Computed values

rhombohedral Al2ScYO6 (space group R32, rhombohedral) was studied in GGA-PBE (remark: doubtful: the cell and its end members may not have kept one structure), where its mixing energy relative to YAlO3 and ScAlO3 in the R-3c structure equals 12.69 meV/atom.